With r2SCAN, we obtain for the In2Ir (001) surface (No. 70) (a half layer of In termination above In) an outer atoms move out from slab middle (In) of -0.12 Å.
Calculations on the IrTa (001) surface (No. 51) (Ir termination above 2 Ta) with r2SCAN yield an outer atoms move out from slab middle (Ir) of -0.30 Å.
With r2SCAN, we obtain for the (101) surface of CaMnSn (P4/nmm) (ending in Sn over Mn) an outer atoms move out from slab middle (Sn) of -0.08 Å.
With r2SCAN, we obtain for the Cu2Ga4Sr3 (100) surface (No. 12) (a half layer of Sr termination above Ga) an outer atoms move out from slab middle (Sr) of -0.10 Å.
Calculations on the yttrium metaphosphate (001) surface (No. 11) (YO termination above O and P) with r2SCAN yield an outer atoms move out from slab middle (Y) of -0.32 Å and an outer atoms move out from slab middle (O) of -0.05 Å.
Calculations on the AlFe3Si2 (103) surface (No. 123) (AlFe3Si2 termination above AlFe3Si2) with r2SCAN yield an outer atoms move out from slab middle (Fe) of -0.01 Å, an outer atoms move out from slab middle (Si) of -0.03 Å and an outer atoms move out from slab middle (Al) of 0.12 Å.
Calculations on the Ba9In4N (001) surface (No. 87) (Ba9In4N termination above Ba9In4N) with r2SCAN yield an outer atoms move out from slab middle (In) of -0.20 Å and an outer atoms move out from slab middle (N) of -0.26 Å.
With r2SCAN, we obtain for the GeMnY (101) surface (No. 62) (YGe termination above Y) an outer atoms move out from slab middle (Y) of -0.10 Å and an outer atoms move out from slab middle (Ge) of -0.15 Å.
Calculations on the O13Sc2Te5 (001) surface (No. 2) (Te (out of TeO) termination above O (out of TeO) and O) with r2SCAN+rVV10 yield an outer atoms move out from slab middle (Te) of -0.11 Å.
Calculations on the H7K2O9P3 (101) surface (No. 2) (H (out of HO) termination above O, H, HO, P, O (out of HO) and P) with r2SCAN yield an outer atoms move out from slab middle (H) of -1.20 Å.
Calculations on the L10 platinum manganese (101) surface (MnPt termination above MnPt) with r2SCAN yield an outer atoms move out from slab middle (Pt) of -0.06 Å and an outer atoms move out from slab middle (Mn) of 0.07 Å.
Calculations on the Ag2SnSr2 (001) surface (No. 15) (a half layer of Sn termination above Sr) with r2SCAN yield an outer atoms move out from slab middle (Sn) of -0.32 Å.
With r2SCAN, we obtain for the (100) surface of Dy2Mo3Si4 (P21/c) (ending in Si over Dy) an outer atoms move out from slab middle (Si) of -0.03 Å.
With r2SCAN, we obtain for the 3R β-copper thiocyanate (11-20) surface (CuSCN termination above CuSCN) an outer atoms move out from slab middle (Cu) of -0.71 Å, an outer atoms move out from slab middle (N) of -0.33 Å, an outer atoms move out from slab middle (C) of -0.15 Å and an outer atoms move out from slab middle (S) of 0.18 Å.
With r2SCAN, we obtain for the GaPdPtSc (100) surface (No. 216) (a half layer of PdPt termination above ScGa) an outer atoms move out from slab middle (Pd) of -0.19 Å and an outer atoms move out from slab middle (Pt) of -0.24 Å.
Calculations on the AuBaGe2SiSr (010) surface (No. 69) (a half layer of BaSr termination above AuGe2Si) with r2SCAN yield an outer atoms move out from slab middle (Ba) of -0.19 Å and an outer atoms move out from slab middle (Sr) of -0.51 Å.
With r2SCAN, we obtain for the AgF6Ir (11-20) surface (No. 148) (F termination above F) an outer atoms move out from slab middle (F) of -0.03 Å.
Calculations on the BNO10Pb6 (001) surface (No. 59) (2 O termination above N) with r2SCAN+rVV10 yield an outer atoms move out from slab middle (O) of -0.30 Å.
With r2SCAN, we obtain for the B10H4K4O19 (11-1) surface (No. 15) (K termination above a half layer of K2H2 and O) an outer atoms move out from slab middle (K) of -0.51 Å.
Calculations on the Cu2Rb2S4Ti (001) surface (No. 132) (a half layer of Rb termination above 2 S) with r2SCAN (remark: The ionisation energy lies outside the usual range, so it may be wrong) yield an outer atoms move out from slab middle (Rb) of -0.45 Å.
Calculations on the Nb3O6Ti (21-34) surface (No. 148) (Nb3O6Ti termination above Nb3O6Ti) with r2SCAN+U yield an outer atoms move out from slab middle (Ti) of -0.26 Å.
Calculations on the (10-11) surface of BaMo6S8 (R-3) (ending in half a plane of Ba over S) with r2SCAN yield an outer atoms move out from slab middle (Ba) of -0.40 Å.
With r2SCAN+U, we obtain for the FeKNa2O3 (001) surface (No. 62) (2 Na termination above O) an outer atoms move out from slab middle (Na) of -0.28 Å.
Calculations on the (001) surface of BaUTiO6 (P21/c) (ending in O over TiO) with r2SCAN yield an outer atoms move out from slab middle (O) of -0.17 Å.
With r2SCAN, we obtain for the (001) surface of CoSbS (Pbca) (ending in S over Co) an outer atoms move out from slab middle (S) of -0.09 Å.
Calculations on the Cu3Au-type Ir3Ta (110) surface (a half layer of Ir termination above TaIr) with r2SCAN yield an outer atoms move out from slab middle (Ir) of -0.17 Å.
Calculations on the I10RuY6 (001) surface (No. 2) (I termination above I and I) with r2SCAN+rVV10 yield an outer atoms move out from slab middle (I) of -0.04 Å.
With r2SCAN, we obtain for the Ca3O7Ti2 (100) surface (No. 36) (O termination above Ca) an outer atoms move out from slab middle (O) of -0.02 Å.
With r2SCAN+rVV10, we obtain for the bismuth disulfide (101) surface (No. 4) (S termination above Bi) an outer atoms move out from slab middle (S) of -0.07 Å.
With r2SCAN+rVV10, we obtain for the Sb3Y5 (0001) surface (No. 193) (a half layer of Y termination above Y3Sb3) an outer atoms move out from slab middle (Y) of -0.03 Å.
With r2SCAN, we obtain for the PRhSb (100) surface (No. 14) (Sb termination above Rh) an outer atoms move out from slab middle (Sb) of 0.04 Å.
Calculations on the (110) surface of PrMn4Al8 (I4/mmm) (ending in half a plane of PrMn2 over 2 Al) with r2SCAN yield an outer atoms move out from slab middle (Mn) of 0.06 Å and an outer atoms move out from slab middle (Pr) of -0.07 Å.